DFT results

Calculations on Ga2InP3 (I-4m2) with MACE-MPA-0 (machine-learned potential) yield an average volume per atom of 23 Å3/atom.
With GGA-PBEsol, we obtain for Pb2Al2Ba3 (Immm) an average volume per atom of 36 Å3/atom.